rev-vdW-DF2 run on a 5-atom In cluster on α-cristobalite SiO2(101) with 4.9 single silanols per nm², lowest form found, unreacted with the surface (remark: the same calculation in r2SCAN+rVV10 missed its lab check; a larger cell may hold a lower, longer shape) finished: energy required to detach a single atom from the cluster onto the bare surface as an isolated adatom = 1.28 eV
PBEsol run on α-MoO₃(010)-supported Cu_6 cluster (bare support), lowest-energy isomer identified, without surface reaction (remark: the same calculation in r2SCAN+rVV10 missed its lab check; may include a change of the surface itself; an atom lies within the surface) finished: energy required to detach a single atom from the cluster onto the bare surface as an isolated adatom = 0.46 eV
rev-vdW-DF2 run on Ta3 cluster adsorbed on monolayer WS₂, lowest-energy isomer identified, without surface reaction (remark: the same calculation in r2SCAN+rVV10 missed its lab check; a much lower form may have been missed; rests on an intact structure that is metastable against reacting with the surface) finished: energy required to detach a single atom from the cluster onto the bare surface as an isolated adatom = 4.73 eV
PBEsol run on platinum cluster (n = 5) on a bare TaN(100) substrate in the distorted cubic phase, lowest-energy isomer identified, without surface reaction (remark: the same calculation in r2SCAN+rVV10 missed its lab check; rests on an intact structure that is metastable against reacting with the surface; a soft, vacancy-free slab, unlike the real crystal) finished: energy required to detach a single atom from the cluster onto the bare surface as an isolated adatom = 1.09 eV, fragmentation energy, N → 3 + 2 atoms, both fragments adsorbed = 1.25 eV
RPBE run on Rh_n (n = 5) on O-precovered Ru(0001) (¼ ML O in hcp hollows, 2×2 periodicity), lowest-energy isomer identified, without surface reaction (remark: the same calculation in r2SCAN+rVV10 missed its lab check; a larger cell may hold a lower, longer shape; rests on an intact structure that is metastable against reacting with the surface; a cluster reacted with the surface in this method) finished: energy required to detach a single atom from the cluster onto the bare surface as an isolated adatom = 0.74 eV
rev-vdW-DF2 run on Rh_4 on clean β-Si₃N₄(0001), lowest-energy isomer identified, without surface reaction (remark: the same calculation in r2SCAN+rVV10 missed its lab check; an atom lies within the surface; the surface is metastable, as it has a lower form) finished: energy required to detach a single atom from the cluster onto the bare surface as an isolated adatom = -0.24 eV
PBEsol run on Ag_3 supported on non-terminated Ge(100) with a p(2×2) buckled-dimer structure, lowest-energy isomer identified, without surface reaction (remark: the same calculation in r2SCAN+rVV10 missed its lab check; may include a change of the surface itself; an atom lies within the surface) finished: energy required to detach a single atom from the cluster onto the bare surface as an isolated adatom = 0.45 eV
rev-vdW-DF2 run on Sn_6 supported on hydroxylated α-Al₂O₃ (0001) with 15.3 bridging OH/nm², lowest-energy isomer identified, without surface reaction (remark: the same calculation in r2SCAN+rVV10 missed its lab check; may include a change of the surface itself) finished: energy required to detach a single atom from the cluster onto the bare surface as an isolated adatom = 2.27 eV
r2SCAN+rVV10 run on 5-atom W cluster on CH₃-terminated Si(111), with one CH₃ per top-layer Si atom, lowest-energy isomer identified, without surface reaction (remark: this method missed its lab check; rests on an intact structure that is metastable against reacting with the surface; the program warned about an electronic state) finished: energy required to detach a single atom from the cluster onto the bare surface as an isolated adatom = 5.98 eV
r2SCAN+rVV10 run on a 4-atom Ru cluster on bare ZrN(100), lowest form found, unreacted with the surface (remark: this method missed its lab check; the program warned about an electronic state) finished: energy required to detach a single atom from the cluster onto the bare surface as an isolated adatom = 0.55 eV
r2SCAN+rVV10 run on a 6-atom Ru cluster on bare RuO2(110), lowest form found, unreacted with the surface (remark: this method missed its lab check; the program warned about an electronic state; the slab's magnetism may be an artefact) finished: energy required to detach a single atom from the cluster onto the bare surface as an isolated adatom = 2.09 eV
r2SCAN+rVV10 run on Al_5/GaN(101̄0) (clean surface), lowest-energy isomer identified, without surface reaction (remark: this method missed its lab check; the program warned about an electronic state) finished: energy required to detach a single atom from the cluster onto the bare surface as an isolated adatom = 0.87 eV
PBEsol run on Mo_5 cluster adsorbed on Ir(111), lowest-energy isomer identified, without surface reaction (remark: the same calculation in r2SCAN+rVV10 missed its lab check; rests on an intact structure that is metastable against reacting with the surface) finished: energy required to detach a single atom from the cluster onto the bare surface as an isolated adatom = 0.70 eV
RPBE run on Ag_6 on F-terminated TiN(111), F filling every site of the next N layer, lowest-energy isomer identified, without surface reaction (remark: the same calculation in r2SCAN+rVV10 missed its lab check; a larger cell may hold a lower, longer shape; the program warned about an electronic state; an idealized termination) finished: energy required to detach a single atom from the cluster onto the bare surface as an isolated adatom = 1.97 eV
PBEsol run on Ru3 cluster adsorbed on monolayer MoS₂, lowest-energy isomer identified, without surface reaction (remark: the same calculation in r2SCAN+rVV10 missed its lab check; rests on an intact structure that is metastable against reacting with the surface) finished: energy required to detach a single atom from the cluster onto the bare surface as an isolated adatom = 2.12 eV